First-principles data

Within r²SCAN, aluminium arsenide in F-43m, No. 216 ((100) equi-biaxial tensile straining with free Poisson relaxation perpendicular to the plane) is found to have a stored elastic energy when biaxially strained by 0.8% of 1.1 meV per atom, a stored elastic energy when biaxially strained by 2% of 6.6 meV per atom, a stored elastic energy when biaxially strained by 4% of 25.2 meV per atom, a stored elastic energy when biaxially strained by 6% of 54.3 meV per atom, a stored elastic energy when biaxially strained by 8% of 92.5 meV per atom and a stored elastic energy when biaxially strained by 10% of 138.7 meV per atom.

GaN (P63mc) with Hg on 2.78% of the Ga sites (1.2×10²¹ cm⁻³) (periodic array of neutral dopants, at the undoped r2SCAN lattice, no spin-orbit coupling) was studied in LAK on r2SCAN geometries (remark: not checked against measurements; its carriers are neither clearly free nor bound; the valence band edge is ill-defined), where its computed mean height above the valence band edge of the minority-spin impurity band in the forbidden gap equals 0.25 eV, its computed lowest energy of the in-gap impurity band in the minority-spin channel with respect to the valence band edge equals 0.01 eV, its computed in-gap impurity band (IB) upper edge for minority spin (VBM = 0) equals 0.49 eV, its occupancy of the minority-spin in-gap impurity band equals 50 %, its in-gap IB weight on Hg (minority spin, ↓) equals 15 % and its weight of the minority-spin in-gap impurity band on the neighbors of Hg equals 43 %.

the HCOOH/Si0.5Ge0.5(100) adsorption system, clean p(2×2) substrate with buckled dimers (0.82 intact molecules per nm²) was studied in r2SCAN+rVV10 (remark: this method missed its lab check; one random arrangement of the alloy), where its E_ads (negative for stable adsorption) equals -1.25 eV.

Within HSE, Mn on Zr's site in PbZrO3 in Pbam is found to have a nearest-neighbour Mn–O distance, charge state +3 of 1.84 Å, a displacement of Mn from the lattice site in charge state +3 of 0.15 Å, a nearest-neighbour Mn–O distance, charge state 0 of 1.89 Å, a displacement of Mn from the lattice site in charge state 0 of 0.05 Å, a nearest-neighbour Mn–O distance, charge state -1 of 1.94 Å and a displacement of Mn from the lattice site in charge state -1 of 0.03 Å.

Within ωB97M-V//ωB97X-D3(BJ), gaseous PdF(acac) (name: (acetylacetonato)fluoropalladium) (remark: not checked against measurements) is found to have a vertical ionization energy of 9.08 eV, an adiabatic IE of 8.70 eV, an electron affinity (vertical) of 1.56 eV, an adiabatic electron affinity of 2.31 eV and an anion VDE of 3.09 eV.

the gas-phase dissociative electron attachment e⁻ + SbH2(NHtBu) → SbH(NHtBu)⁻ + H was studied in B2GP-PLYP-D3(BJ)//ωB97X-D3(BJ) (remark: not checked against measurements), where its minimum energy thermochemically required for the reaction at 0 K equals 1.52 eV.

Ca on Al's site in GaAl3P4 in P-43m (an ordered alloy) was studied in r²SCAN, where its nearest-neighbour Ca–P distance, charge state 0 equals 2.69 Å and its displacement of Ca from the lattice site in charge state 0 equals 0.31 Å.

Within r²SCAN, an O atom (bonded to 2 Ga and 2 Zn; 2.86 Å from the defect) at an O vacancy holding two H (charge 0; as two H on metals; the missing O was bonded to 2 Ga and 1 Zn; nearest metals Zn at 1.7 Å, Ga at 2.3 Å, Ga at 2.3 Å, Zn at 3.4 Å and Ga at 3.4 Å) in amorphous Ga-Zn oxide (Ga:Zn = 1:2) (remark: not checked against measurements; a learned potential made the glass; with the core hole its sign may differ) is found to have an O 1s binding energy shift in the initial-state approximation, relative to the O mean in the pristine film of 0.13 eV and an O 1s binding energy shift without final-state effects, relative to the same atom in the absence of the defect of 0.06 eV.

rhodium interstitial in amorphous GeSe (net charge 0, mean of per-cell minimum-energy sites) was studied in HSE06 on r2SCAN geometries (remark: not checked against measurements; a learned potential made the glass), where its dissolution energy with respect to a free Rh atom equals -5.51 eV.

gaseous BMe2(NH3) (name: amminedimethylboron) was studied in binary-encounter-Bethe (BEB) theory on G0W0 levels//ωB97X-D3(BJ) (remark: not checked against measurements), where its energy of the electron-impact ionisation cross-section maximum equals 66 eV.

Within HSE06-D3(BJ)//r2SCAN+rVV10, the etch step *AlF2 + *N + HF(g) + H2O(g) → *AlF2-F + *N-H + H2O(g) (HF splitting its H-F bond over AlF2 and N, with H2O as the proton's relay) on AlN(0001), with three F for every four top Al atoms (1.00 nm² cell) (remark: not checked against measurements; the polar slab has an unscreened field) is found to have an energy change on co-adsorbing the two unreacted molecules (negative means bound) of -4.10 eV.

Within r²SCAN, heavily doped InGaZnO4 (R3m) in which 3.1×10²¹ antimony atoms per cm³ replace 25% of the gallium atoms (Ga and Zn on separate crystal planes, periodically arranged neutral dopants, cell fixed to the undoped r2SCAN one, site point group m, spin-orbit interaction omitted) (remark: not checked against measurements) is found to have a M_rms·V_cell for dopant scattering of electrons (q = 1.12 Å⁻¹, states 2.69 eV from E_c) of 69 eV Å³.

the gas-phase ligand exchange Sn(C2H5)2(CH3)2 + Zn(C2H5)2 → Sn(C2H5)3(CH3) + Zn(C2H5)(CH3) was studied in PW6B95-D3(BJ)//ωB97X-D3(BJ) (remark: not checked against measurements), where its 298 K activation enthalpy for the singlet channel measured from the separated-reactant asymptote equals 119.1 kJ mol⁻¹.

Within r²SCAN, a Zn atom (bonded to 4 O; 2.69 Å from the defect) at interstitial H (charge +1; as a hydroxyl; nearest metals In at 2.6 Å, In at 2.6 Å, Zn at 2.7 Å, Zn at 2.7 Å and In at 3.0 Å) in a-In–Ga–Zn–O with cation ratio In:Ga:Zn = 5:1:6 (remark: not checked against measurements; a learned potential made the glass; without the cell's charged background, about 0.2 eV higher per unit of positive charge; with the core hole its sign may differ) is found to have a Zn 1s binding energy shift in the initial-state approximation, relative to the Zn mean in the pristine film of -0.36 eV and a Zn 1s binding energy shift without final-state effects, relative to the same atom in the absence of the defect of -0.14 eV.

Mg on Au's site at the coherent twin boundary on (111) in Au in Fm-3m (relative to its site in the bulk) was studied in r2SCAN (VASP) (remark: not checked against measurements), where its site energy at 0.0 Å from the fault center (hexagonal stacking) equals -0.003 eV, its segregation energy in a cubic-stacked layer 2.4 Å from the fault centre equals -0.007 eV and its segregation energy in a cubic-stacked layer 4.8 Å from the fault centre equals -0.005 eV.

Within PBEsol on r2SCAN geometries, vacancy-mediated migration of Mn in zirconium in P63/mmc, No. 194 (Zr-site substitutional–vacancy pair, vacancy also on the Zr site) (remark: not checked against measurements) is found to have a migration barrier within the (001) plane of 0.90 eV, an E_m (3D), upper bound of 0.95 eV, a peak energy of the highest impurity–vacancy exchange step, measured from the most strongly bound impurity–vacancy pair of 0.90 eV and an E_b(solute–vacancy), with E_b > 0 for attraction of -0.01 eV.

An H atom (neighbours Zn at 1.97 Å (which has 5 O), In at 1.98 Å (5 O), Zn at 2.03 Å (4 O); nearest O at 2.47 and 2.54 Å) at interstitial H (charge -1; as H on metal; nearest metals Zn at 2.0 Å, In at 2.0 Å, Zn at 2.0 Å, Zn at 2.3 Å and Zn at 3.1 Å) in a-InZnO (In:Zn = 2:1) was studied in r²SCAN (remark: such values missed their lab check, which had only other elements; a learned potential made the glass; it may ionize in a larger cell; usually not the lowest form at this charge), where its C_Q(²H) equals -0.029 MHz and its electric-field-gradient (EFG) asymmetry η equals 0.58.

the reaction of WCl6 with CH3SH to form W(CH3S)Cl5 and HCl in the gas phase was studied in CCSD(T)//ωB97X-D3(BJ) (remark: the same calculation in ωB97M-V missed its lab check on transition metals' reaction enthalpies), where its ΔH_rxn at 298 K equals -10.7 kJ mol⁻¹.

An ordered alloy with Ni on 1 of 16 Mo sites in Mo in Im-3m (neutral Mo15Ni cell of symmetry Pm-3m, in tension along [100], other stresses relaxed) was studied in r²SCAN, where its interatomic distance for the most elongated Mo–Mo neighbor pair under 0% tensile strain equals 3.139 Å, its interatomic distance for the most elongated Mo–Mo neighbor pair under 1% tensile strain equals 3.173 Å, its interatomic distance for the most elongated Mo–Mo neighbor pair under 2.5% tensile strain equals 3.224 Å, its interatomic distance for the most elongated Mo–Mo neighbor pair under 5% tensile strain equals 3.309 Å, its interatomic distance for the most elongated Mo–Mo neighbor pair under 7.5% tensile strain equals 3.394 Å and its interatomic distance for the most elongated Mo–Mo neighbor pair under 10% tensile strain equals 3.476 Å.

Within HSE, V_O–V_O in quartz (silicon dioxide) in P3221, No. 154 (μ_tot(q = +2) = 0 μB, μ_tot(q = +1) = 1 μB) (remark: one charge is never the lowest (negative U); an unsure charge correction) is found to have a ΔQ (+2/+1) of 3.26 amu^½ Å and a ΔR_max between charge states +2 and +1 of 0.54 Å.

Within HSE, Se_O in cubic indium sesquioxide (μ_tot(q = +2) = 0 μB, μ_tot(q = +1) = 1 μB) (remark: one charge is never the lowest (negative U); the host also self-traps holes; such energies were too low in their lab check) is found to have a vertical emission energy for radiative hole capture at charge state +1 of 0.17 eV.

Within r2SCAN with HSE06 band edges, Zr_B in c-boron monophosphide (remark: unreliable, as a larger cell changes the relaxation energy greatly; this method missed its lab check on levels) is found to have a relaxation energy for hole capture in charge state 0 of 0.55 eV.

the reaction of TaI5 with Si2Cl6 to form Ta(SiCl3)I4 and SiCl3I in the gas phase was studied in PBE0-D3(BJ)//ωB97X-D3(BJ) (remark: not checked against measurements), where its 298 K activation enthalpy for the singlet channel measured from the separated-reactant asymptote equals 163.7 kJ mol⁻¹.

Within rev-vdW-DF2, SiHCl3 adsorbed on Si-terminated Mo3Si(110) precovered with 8.9 C per nm² (1.35 nm² cell) (remark: this method missed its lab check on clean surfaces; the surface itself rearranges; may include a further rebuilding of the surface; it binds differently on the clean surface) is found to have a change in adsorption energy relative to the clean surface (positive = weaker binding) of 0.00 eV.